Computed values

* LaYCu2Si2 (11-20) (space group P-3m1), thickness t = 4.1 Å: HSE12s+SOC computed bandgap 0.00 eV
* CaCu2Ga3 (space group P6/mmm), neutral calcium-site vacancy (V_Ca), 36-atom cell, chemical potentials of the pure elements: DFT-PBEsol ΔEf 3.07 eV
* RuCo2Cu (100) (space group I-4m2), thickness t = 3.5 Å: PBEsol+DMFT computed bandgap 0.00 eV
* Mg2Cd2Se3Te (space group Cm), neutral Se vacancy (next to 3 Cd and 1 Mg), 32-atom cell, from the pure elements: GAM (remark: doubtful: it includes the strain energy of another functional's geometry) ΔEf 2.29 eV
* ZrTiPt2Si2 (010) (space group Pmc2_1), thickness t = 7.4 Å: DFT (r2SCAN) WF 3.92 eV
* Sn2SiSeS3 (space group Cm): PET-OMAD-S (machine-learned potential) bulk modulus K 22 GPa
* La3Ru2 (space group R-3c), neutral lanthanum-site vacancy (V_La), 30 atoms per supercell: hybrid DFT (HSE06) density of states within about 0.4 eV of the Fermi energy 0.485 states/eV per atom
* LaCuGa (space group P31m), neutral copper-site vacancy (V_Cu) (next to 3 Ga and 6 La), 27-atom cell, chemical potentials of the pure elements: PET-OMat-S (machine-learned potential) ΔEf 0.20 eV
* Cu2NiAsS4 (space group I-42m): DFT-PBEsol density of states within about 0.2 eV of the Fermi energy 0.521 states/eV per atom, polycrystalline shear modulus in the Voigt-Reuss-Hill approximation 26.81 GPa, Young's modulus (Voigt–Reuss–Hill average) 72.96 GPa, elastic constant C11 113.3 GPa, elastic constant C12 74.60 GPa, elastic constant C13 74.74 GPa
* KZrTe2 (11-20) (space group R3m), thickness t = 4.1 Å: optB88-vdW (remark: doubtful: it includes the strain energy of another functional's geometry) surface formation energy 0.41 J/m²
* IrAsTe (space group P2_1/c), neutral iridium-site vacancy (V_Ir), 24 atoms per supercell: hybrid DFT (HSE06) computed E_LUMO − E_HOMO 0.000 eV
* AgCuIn4 (space group P4/mmm): HSE12+SOC computed bandgap 0.00 eV
* Mg2Ir5B2Ge (space group P4/mbm): DFT (r2SCAN) cell length a 9.404 Å, length of lattice vector c 2.922 Å
* ordered Mg0.625Cd0.375S (space group P-4), gold substitutional on cadmium (Au_Cd) (site 1 of 2), on 1 of 6 sublattice sites: DFT-PBEsol (remark: doubtful: the cell isn't fully relaxed) energy of substitution 2.47 eV
* Ti2TaCo3 (001) (space group Imma), thickness t = 17.6 Å: MGGAC density of states within about 0.2 eV of the Fermi energy 0.794 states/eV per atom
* Mn3Co (space group P4/mmm): vdW-DF-C09 (remark: doubtful) density of states within about 0.2 eV of the Fermi energy 0.955 states/eV per atom, mean magnitude of the group velocity on the Fermi surface 2.043 10⁵ m/s, spin polarisation of the electronic states near the Fermi level 67.60 %, highest spin moment of any atom 2.381 μ_B
* MgCdZn3Te5 (010) (space group Cm), thickness t = 6.6 Å: DFT-PBEsol E_vac − E_CBM 3.70 eV
* Cu2HgGeSe2Te2 (space group Fmm2): DFT-PBEsol average volume per atom 25.3 Å^3/atom
* HfRhP (space group P31m): rSCAN density of states within about 0.4 eV of the Fermi energy 0.436 states/eV per atom
* HfSnS4 (space group P2_1/m), two-dimensional crystal, 2-layer: SCAN E_vac − E_CBM 5.25 eV
* La3Pd3Ge, slab model of the (010) surface, approximately 9 Å thick, indexed in the ordered unit cell, with Sc on the outermost La sites: DFT-PBEsol WF 3.56 eV
* ZrVGe (001) (space group I4/mmm), thickness t = 7.2 Å: hybrid DFT (HSE06) density of states within about 0.2 eV of the Fermi energy 0.645 states/eV per atom
* PbSnTe2 (space group Amm2), Sb substituting for Sn, 1 in 6: optB88-vdW (remark: doubtful) energy of substitution 0.80 eV
* YCo4Sn6 (space group I-42m): DFT-PBEsol lowest optical phonon frequency at Γ (imaginary shown as negative) 60.98 1/cm